DFT results

r2SCAN predicts that an ordered substitutional alloy with Ge occupying 1/16 of the Mo sites in molybdenum [No. 229] (neutral Mo15Ge cell of symmetry Pm-3m, in tension along [100], other stresses relaxed) has a tensile stress (true) at 15% extension of 25.1 GPa and a tensile stress (true) at 17.5% extension of 21.6 GPa.
HSE06 on r2SCAN geometries predicts that an O atom (bonded to 1 In and 2 Ga at 1.86 to 2.25 Å) in a-In-Ga-O (cation ratio In:Ga = 1:2) (defect-free, quenched sample 6) (remark: such values missed their lab check; a learned potential made the glass) has a ¹⁷O quadrupolar coupling constant C_Q of 6.17 MHz.
LAK on r2SCAN geometries gives an O atom (bonded to 4 Zn; 3.91 Å from the defect) at interstitial H (charge +1; as a hydroxyl; nearest metals Zn at 2.4 Å, Ga at 2.5 Å, Zn at 2.6 Å, Zn at 2.6 Å and Zn at 2.8 Å) in a-Ga-Zn-O (cation ratio Ga:Zn = 1:5) (remark: such values missed their lab check; a learned potential made the glass; includes a lasting rearrangement of the glass; the sign means little, as η is near 1) a ¹⁷O quadrupolar coupling constant C_Q of 2.21 MHz.
r2SCAN predicts that an O atom (bonded to 3 In and 1 Zn; 3.94 Å from the defect) at interstitial H (charge -1; as a hydroxyl; nearest metals In at 2.5 Å, In at 2.6 Å, Zn at 2.6 Å, Zn at 2.7 Å and Zn at 2.7 Å) in amorphous In-Ga-Zn oxide (In:Ga:Zn = 3:1:2) (remark: such values missed their lab check; a learned potential made the glass; metals trap two of the electrons, and in HSE06 such forms are almost never as stable as charge +1; includes a lasting rearrangement of the glass) has a ¹⁷O quadrupolar coupling constant C_Q of -2.02 MHz and an EFG tensor asymmetry of 0.62.
HISS predicts that interstitial O in hexagonal La2O3 [P-3m1] (net spin 0 μB at charge 0 and 1 μB at charge -1, in a metastable form at charge 0) (remark: a lower electronic state was found; one charge is never the lowest (negative U); one vibration describes it poorly; the host also self-traps holes; such barriers missed their lab check, and real ones can be far lower) has a classical hole trapping barrier from configuration-coordinate potential energy curves, defect charge -1 before capture of 0.19 eV.
rev-vdW-DF2 predicts that the band of the Si-O stretch of OH bonded to Si and Zn (one mode per cell) at the reacting site before the step Zn-O-H* + Hf(NMe2)4 → Zn-O-Hf(NMe2)3* + HNMe2 (earlier: ZnMe2 binds at O-H and loses Me as CH4, then H2O replaces the grafted group's Me with OH, releasing CH4) on hydroxylated α-cristobalite SiO$_{2}$(101) (single silanols, 4.9 OH/nm²) (1.6 nm² cell) (remark: not checked against measurements) has an out-of-plane IR intensity per cell of 31 km/mol.
r2SCAN predicts that (Be, Sn) co-doped layered hexagonal AlN with 12.5% Be and 12.5% Sn on the cation sites, layers held flat (stress-free, one quasi-random Al36Be6Sn6N48 cell) (remark: not checked against measurements) has a cell parameter a of 3.284 Å and a c-axis lattice parameter of 4.360 Å.
harmonic transition-state theory on RPBE//rev-vdW-DF2 gives the reaction AlH(CH$_{3}$)$_{2}$* → AlH(CH$_{3}$)* + CH$_{3}$* on Al/Ir-terminated IrAl(110) precovered with 2.9 PF$_{3}$ per nm² (1.02 nm² cell) (remark: the layer rearranges into a higher form than its reference, and a lower one may exist) a base-10 logarithm of the reaction probability per incident gas molecule at 300 °C, if not blocked by the layer of 0.0.
HISS predicts that a regular Si atom (as a self-trapping site) near the interface of SiO2 on the polar faces of 4H-SiC (model 3) (2.6 Å into the amorphous SiO2 from interface 1, the Si face, (0001), of 4H-SiC against SiO2, at a site bonded to 4 O, Fermi level at the VBM of 4H-SiC) (remark: one site in one model; not checked against measurements) has an energy to form charge state 0 from the neutral as-built site of 0.00 eV and an energy to form charge state -1 from the neutral as-built site of 5.35 eV.
r2SCAN gives a Sc–Be defect pair (Sc$_{\mathrm{Ga}}$–Be$_{\mathrm{i}}$) in wurtzite gallium mononitride [No. 186] (charge +2, Cs symmetry, local vibrational mode: the highest of 7, mainly a stretch of N-Be) a mode kinetic energy fraction on the defect Be of 0.67, a modal KE fraction (N neighbour, 1.63 Å from defect Be) of 0.26 and an angle of the mode eigenvector to the crystallographic c axis at the defect's beryllium atom of 90 deg.
PBEsol gives the band of the rock of CH3 bonded to C (mixed with the C-C stretch of CH3 bonded to C; the lower in wavenumber of 2 such; one mode per cell) at the reacting site before the step O-SiH2(NEt2)* + H2O → O-SiH2(OH)* + HNEt2 (earlier: SiH2(NEt2)2 binds at O-H and loses NEt2 as HNEt2) on amorphous InGaZnO$_{4}$ with 6.9 OH/nm² (1.2 nm² cell) (remark: not checked against measurements; one small patch, and a learned potential made the glass) an out-of-plane IR intensity per cell of 0.5 km/mol.
PBE0-D3(BJ)/SMD//B3LYP-D4 gives the aqueous cleavage of the Si-O bond of Si(OH)$_{2}$-O in the ring Si(OH)$_{2}$O(SiH$_{2}$O)$_{3}$ (a cluster model of SiO$_{2}$) by HF (3 further explicit waters, etchant at 1 mol/L, associative path) (remark: this method missed its lab check) a decadic logarithm of the Eyring–Polanyi rate per bond in s⁻¹ at 25 °C with etchant at 1 mol dm⁻³ of 2.0.
HSE06-D3(BJ)//r2SCAN+rVV10 gives the ligand transfer F* + Al(NMe2)3 → NMe2* + AlF(NMe2)2, which hands NMe2 to a top Zn atom (originally bonded to 4 F and 1 O) on fluorinated wurtzite ZnO(10-10), with 11.9 F per nm² (1.34 nm² cell) (remark: r2SCAN+rVV10 missed its lab check on barriers; a lower path may exist; a more strongly bound state lies off this path; its electronic state is in doubt; the surface is metastable, as it has a lower form) an overall barrier including desorption (largest rise from any state to a later one) of 1.36 eV.
DD-PBE0 on HSE06 geometries predicts that Os on Al's site in wurtzite AlN [P63mc] (charge +3, spin 1, about C3v symmetry, nucleus: N with 4 Al at 1.86 to 1.91 Å, 3.7 Å from the atom with the most spin, mean of 6 alike) has a ¹⁴N isotropic hyperfine coupling constant of 0.65 MHz, an axial part b of the ¹⁴N hyperfine interaction (A∥ = a$_{iso}$ + 2b) of 0.25 MHz, an e²Qq/h (¹⁴N) of 0.12 MHz and an atomic spin population (Voronoi partitioning) of 0.008 electrons.
HSE06 gives O_i point defect near the interface of a-HfO$_{2}$ on a-InGa$_{3}$Zn$_{2}$O$_{8}$ (3.1 Å into the amorphous HfO2 from interface 1, bonded to 1 Hf + 2 O at charge +2, bonded to 4 Hf at charge -2) (remark: one site in one model; the defect moves or rebonds away from this site; its depth differs with its charge; this method missed its lab check) an effective U for charge state +1 of 0.27 eV.
r2SCAN+rVV10 gives a loss peak (mostly the bend of NH bonded to two Si) in the infrared difference spectrum (after less before, reacting groups only, field normal to the surface, 20 cm-1 line width) of the step Ru(chd)(CO)3 → Ru(chd)(CO)2* + CO (chd = 1,3-cyclohexadiene) on β-Si3N4(0001) with 6.0 NH2 and 6.0 NH per nm² (1.5 nm² cell) (remark: such values missed their lab check in r2SCAN+rVV10; the product may have lower forms) a harmonic frequency of 1226 cm-1.
r2SCAN gives a Zn atom (bonded to 4 O at 1.89 to 2.12 Å) in amorphous Ga-Zn oxide (Ga:Zn = 2:1) (defect-free, quenched sample 5) (remark: such values missed their lab check; a learned potential made the glass) a ⁶⁷Zn quadrupole coupling C_Q (eQV_zz/h) of 24.5 MHz and an EFG tensor asymmetry of 0.52.
r2SCAN on HSE06 geometries predicts that a Mg–N defect pair (Mg$_{\mathrm{B}}$–N$_{\mathrm{B}}$) in hexagonal boron nitride (at the measured lattice, charge 0, spin 1/2, about C1 symmetry, nucleus: N with 1 N at 1.41 Å and 2 B at 1.46 to 1.54 Å, 1.41 Å from the atom with the most spin) has an e²Qq/h (¹⁴N) of 5.57 MHz and an atomic spin population (Voronoi partitioning) of 0.065 electrons.
DD-r2SCAN gives Be on Ga's site next to a vacancy of Sb in zinc-blende GaSb [F-43m] (in its lowest form at each charge) (remark: one charge would lose its carrier to a band; not checked against measurements) a transition level ε(+2/0) measured from the VBM of -0.02 eV, a rate of change with pressure of E$_{T}$ − E$_{V}$ for the (+2/0) level of -129 meV/GPa and a pressure derivative of the (+2/0) level depth below the conduction-band minimum of 274 meV/GPa.
r2SCAN gives a Ga–Mg defect pair (Ga$_{\mathrm{Si}}$–Mg$_{\mathrm{Si}}$) in 4H-carborundum (4H polytype, charge 0, Cs symmetry, local vibrational mode: the 2nd highest of 3, mostly of atoms other than the defect's Mg, in a phonon gap) (remark: its lab check passed, but had no case like this) a harmonic isotopic frequency shift on replacing ²⁴Mg with ²⁶Mg at the defect's Mg site of -0.6 cm-1.
r2SCAN predicts that a vacancy–H defect pair (V$_{\mathrm{Ga}}$–H$_{\mathrm{i}}$) in zincblende gallium monophosphide [No. 216] (charge -2, C3v symmetry, local vibrational mode: the 3rd highest of 3, mostly of atoms other than the defect's H, in a phonon gap) has a kinetic energy distribution (KED) fraction for one phosphorus atom 1.42 Å from the defect's hydrogen of 0.45, a normalized kinetic energy distribution (KED) weight of the Ga atom contributing most to the mode out of 3 nearby of 0.12, a normalized kinetic energy distribution (KED) weight of the Ga atom contributing 2nd most to the mode out of 3 nearby of 0.11 and a modal KE fraction (nearby Ga, 3rd highest value of 3) of 0.11.
harmonic transition-state theory on RPBE//rev-vdW-DF2 predicts that IrCl(CO)$_{3}$* → Ir(CO)$_{3}$* + Cl* on Ir(111) already carrying 5.8 × 10¹⁴ CO/cm² (1.03 nm² cell) (remark: the layer rearranges into a higher form than its reference, and a lower one may exist; may be too fast, as any rise to the separated fragments isn't counted) has a log10 of the forward rate coefficient in s⁻¹ at 200 °C of 11.3, a log10 of the forward rate coefficient in s⁻¹ at 300 °C of 11.5, a log10 of the forward rate coefficient in s⁻¹ at 400 °C of 11.7 and a base-10 logarithm of the reaction probability per incident gas molecule at 300 °C, if not blocked by the layer of -8.5.
HSE06 on r2SCAN geometries gives an O atom (bonded to 4 In; 3.07 Å from the defect) at an O vacancy (charge +2; the missing O was bonded to 3 In and 1 Zn; nearest metals Zn at 2.2 Å, In at 2.4 Å, In at 2.5 Å, In at 2.6 Å and In at 3.0 Å) in amorphous In-Ga-Zn oxide (In:Ga:Zn = 5:1:3) (remark: such values missed their lab check; a learned potential made the glass) a ¹⁷O quadrupolar coupling constant C_Q of 3.03 MHz.
PBEsol on r2SCAN geometries gives Cr diffusing by the vacancy mechanism in trigonal Ni$_{2}$Al$_{3}$ [No. 164] (on Ni's site, paired with a vacancy of Ni, rich limits set by the pure elements or spontaneous vacancies, ignoring other compounds) (remark: the same calculation in r2SCAN missed its lab check; an upper bound; diffusion in real samples may be far faster) an activation energy for diffusion including vacancy formation in the nickel-rich limit of 4.06 eV and an activation energy for diffusion including vacancy formation in the aluminum-rich limit of 2.50 eV.
r2SCAN gives a S–Sn defect pair (S$_{\mathrm{O}}$–Sn$_{\mathrm{Hf}}$) in monoclinic hafnium(IV) oxide (charge -2, on the O site with 3 Hf at 2.04 to 2.14 Å) (remark: such values missed their lab check) an initial-state shift in O 1s core-electron binding energy (ΔCEBE) from its perfect-crystal value, for a single atom 2.3 Å from the defect center of -0.44 eV, an initial-state shift in O 1s core-electron binding energy (ΔCEBE) from its perfect-crystal value, for a single atom 2.4 Å from the defect center of -0.77 eV, an initial-state shift in O 1s core-electron binding energy (ΔCEBE) from its perfect-crystal value, for a single atom 2.5 Å from the defect center of -0.91 eV, an initial-state shift in O 1s core-electron binding energy (ΔCEBE) from its perfect-crystal value, for a single atom 2.7 Å from the defect center of -0.62 eV, an initial-state shift in O 1s core-electron binding energy (ΔCEBE) from its perfect-crystal value, for a single atom 3.0 Å from the defect center of -0.49 eV and an initial-state ΔE$_{B}$(O 1s), defective minus perfect crystal, for a single atom 3.5 Å from the defect centre (lower signed value of 2 site types there) of -0.67 eV.
LAK on r2SCAN geometries predicts that an O atom (bonded to 1 In, 1 Ga and 2 Zn; 3.32 Å from the defect) at interstitial H (charge +1; as a hydroxyl; nearest metals In at 2.6 Å, Zn at 2.7 Å, In at 2.7 Å, Ga at 2.7 Å and In at 3.0 Å) in amorphous InGaZnO_x (In/Ga/Zn molar ratio 2/1/2) (remark: such values missed their lab check; a learned potential made the glass; the sign means little, as η is near 1) has a ¹⁷O quadrupolar coupling constant C_Q of -3.56 MHz.
HSE06 predicts that Ir at an interstitial site in α-aluminum(III) oxide [No. 167] (charge +2, spin 1/2, about Ci symmetry, nucleus: O with 4 Al at 1.85 to 1.99 Å, 4.68 Å from the atom with the most spin, mean of 2 alike) has a site-projected net spin of p character (PAW sphere) of 0.004 electrons.
HSEsol predicts that N on O's site next to interstitial H in Si2N2O [Cmc21] (in its lowest form at each charge) (remark: the supercell may bias an open shell's anisotropy; not checked against measurements) has a rate of change of the formation energy with equibiaxial tensile strain in (001), charge +1, Fermi level at the top of the valence band of 28 meV/% and a linear coefficient of E$_{f}$(ε) for uniaxial stress in the [100] direction, ε > 0 in tension, charge state +1, ε$_{F}$ at the VBM of 19 meV/%.
HSE06 on r2SCAN geometries predicts that an O atom (bonded to 4 In at 2.10 to 2.20 Å) in amorphous In-Ga oxide (In:Ga = 3:1) (defect-free, quenched sample 7) (remark: such values missed their lab check; a learned potential made the glass) has a ¹⁷O quadrupolar coupling constant C_Q of 1.72 MHz.
BEEF-vdW on rev-vdW-DF2 geometries predicts that an ordered monolayer of the thiol C6H6S (R-SH → RS* + ½ H2, R = phenyl) on bare Ti(0001) (3.37 molecules per nm², 1 per cell) (remark: not checked against measurements; r2SCAN+rVV10's magnetism here may be an artefact; a ring has leant over, and binds through its carbons; without spin, though the layer may be magnetic) has a ΔE$_{rxn}$ per molecule (vs uncoated surface + gas, negative if favourable) of -2.83 eV.
HSE06 on r2SCAN+rVV10 geometries gives the antipolar Pbca phase of HfO$_{2}$ with Gd substituted on 6.25% of the cation sites and 1.56% of the O sites vacant for charge compensation (clamped to the polar phase's (001) plane at +2% biaxial strain, in its own lowest orientation, one quasi-random Hf30Gd2O63 cell) (remark: not checked against measurements; 4f levels left out) a computed band gap (counting any defect levels) of 5.52 eV.
ωB97M(2) with measured sublimation enthalpies gives the reaction CoCp(CO)2(g) + 4 O3(g) → Co(s) + 7 CO2(g) + 5/2 H2(g) (remark: the same calculation in ωB97M-V missed its lab check) a Δ$_{r}$H(298 K) of -31.70 eV.